Simulation summary

ωB97M-V//ωB97X-D3(BJ) gives gaseous MoO2(NMe2)⁻ (anion of: (dimethylamido)dioxomolybdenum) a GS spin multiplicity of 1.